crystal	symmetry	system	theory	remark	thin-film resistivity at 295 K and 5 nm thickness [μΩ·cm]	thin-film resistivity at 295 K and 10 nm thickness [μΩ·cm]	thin-film resistivity at 295 K and 20 nm thickness [μΩ·cm]
CaAu2	Imma	(111) top surface, current in that plane and perpendicular to [1-10], single crystal with fully diffuse surfaces	r2SCAN + a Boltzmann size-effect model	not checked against measurements; its bulk resistivity comes from a calculation that missed its lab check	26.0	19.4	15.8
LiRh3 intermetallic	Imm2	(100)-oriented single crystal, current in the (100) plane at 90° to [001], completely diffuse boundary scattering at the surfaces	r2SCAN + a Boltzmann size-effect model	not checked against measurements; its bulk resistivity comes from a calculation that missed its lab check	27.1	23.0	20.7